Calculations on a neutral Au vacancy (V$_{\mathrm{Au}}$) (site 4 of 4) in La$_{3}$Au$_{8}$Al$_{3}$ (space group P$\bar{1}$, No. 2) (cell size N$_{atoms}$ = 28) with DFT-HSE06 yield a density of states within about 0.4 eV of the Fermi level of 0.445 states/eV per atom.

With DFT (LDA), we obtain for the (010) surface of Cs2BaSn2S4 (space group C2/m) (8.3 Å film) (remark: doubtful: it includes the strain energy of another functional's geometry) a surface energy of 0.27 J/m².

With HSE06+D3(BJ), we obtain for a sheet of Sb6S2Se2Te5 (space group C2/m) (2 layers) a theoretical smallest direct gap of 0.881 eV.

Calculations on FePt$_{2}$Ga (space group I4/mmm, No. 139) with DFT-PBEsol yield a lattice constant a of 3.899 Å and a lattice constant c of 7.337 Å.

With DFT (LDA), we obtain for a neutral Cu vacancy (V$_{\mathrm{Cu}}$) (8-fold site) in MgLa$_{2}$Cu$_{3}$Zn$_{4}$ (space group P$\bar{4}$m2, No. 115) (cell size N$_{atoms}$ = 30) (remark: doubtful: the cells may differ in a second way, such as a distortion that only some of them made, so their differences needn't come from the stated change) a density of states within about 0.4 eV of the Fermi level of 0.698 states/eV per atom.

Calculations on substitutional Te on the Se site (Te$_{\mathrm{Se}}$) (site 4 of 7) in TaW$_{3}$SSe$_{7}$ (space group Cm, No. 8) (x_Te = 14.3%) with optB86b-vdW yield a density of states within about 0.4 eV of the Fermi level of 0.310 states/eV per atom.

With HISS, we obtain for Ti$_{3}$TaC$_{2}$ (space group P6$_{3}$/mmc, No. 194) a density of states within about 0.4 eV of the Fermi level of 0.438 states/eV per atom.

Calculations on MnNiFe$_{6}$Co$_{6}$ (space group Amm2, No. 38) with DFT-PBEsol yield a density of 8.659 g/cm³, a mean distance to the nearest neighbour of 2.409 Å, a lattice constant a of 2.800 Å, a lattice constant b of 3.967 Å, a lattice constant c of 27.71 Å and a mean distance from Mn to its 8 nearest neighbours of 2.438 Å.

With DFT-HSE06, we obtain for the (110) surface of In2AlAs3 (space group Cmc21) (12.4 Å film) a surface energy of 0.54 J/m².

Calculations on a (11$\bar{2}$0)-oriented Ni$_{3}$Fe surface (space group R$\bar{3}$m, No. 166) (6.2 Å thin film) with HSE12s (remark: doubtful: the run may have ended in a false, metastable or unconverged electronic or spin state) yield a magnetic moment of 1.52 μB per atom.

With r2SCAN+SOC, we obtain for As substituting for Si in Sc6PdSi2 (space group P31m) (1 in 6) (remark: doubtful: the cells may differ in a second way, such as a distortion that only some of them made, so their differences needn't come from the stated change) a density of states within about 0.4 eV of the Fermi level of 1.097 states/eV per atom.

Calculations on a neutral I vacancy (site 3 of 3) in Na4LiI5 (space group R-3m) (30-atom cell) with DFT-PBEsol (remark: doubtful: the moment doesn't fit the electron count, so bands are partly filled on this k-mesh) yield a theoretical widest gap near the Fermi level of 2.711 eV and a theoretical gap between filled and empty levels of 0.000 eV.